Computed values

ZrTiSe3Te (space group No. 6), neutral point defect Te_Se (site 4 of 6), 24-atom cell, μi = μi(pure element)
functional: TM
remark: doubtful: it includes the strain energy of another functional's geometry
ΔEf: 0.7 eV

ordered Hf3.5Ti0.5Ru (space group No. 1)
functional: DFT-r2SCAN
N(E) within ~0.4 eV of EF: 0.967 states/eV per atom
ΔE_mix vs. I4/m Ti4Ru and I4/m Hf4Ru: 9.396 meV per atom

Ga3AlSbAs3 (space group No. 38)
functional: DFT (LDA)
remark: doubtful: it includes the strain energy of another functional's geometry
heat of formation: -0.2 eV/atom

LaAgCdP2 (space group No. 156)
functional: BLYP
calculated largest energy gap near the Fermi level: 0.887 eV
calculated HOMO-LUMO energy gap ΔEHL: 0.887 eV

Cu2ZnGeTeSe3 (space group No. 1)
functional: WC
remark: doubtful: it includes the strain energy of another functional's geometry
heat of formation: -0.2 eV/atom

Ti2Mo2N3 (space group I4/mmm)
functional: SevenNet-l3i5 (machine-learned potential)
lowest zone-center optical phonon frequency (negative if imaginary): -54.14 cm^-1

Ga6Al2P2SiSb5 (space group No. 1), near configuration
functional: DFT-r2SCAN
closest separation of the Si atom pair: 4.043 Å

CuPt-ordered InP0.5As0.5 (space group No. 160), point defect Ga_In (next to 3 As and 1 P), 1 out of 14
functional: MS2
remark: doubtful: it includes the strain energy of another functional's geometry
substitution energy E_sub: -0.3 eV